[r²SCAN+rVV10] polar orthorhombic (Pca21) HfO2 with Y on 12.5% of the cation sites and W on 6.25% of the cation sites, stress-free, one quasi-random Hf26Y4W2O64 cell: average effective coordination number of Y = 6.7, average length of bonds to Y = 2.261 Å, average effective coordination number of Hf = 6.6, average length of bonds to Hf = 2.129 Å, average effective coordination number of W = 5.6, average length of bonds to W = 1.935 Å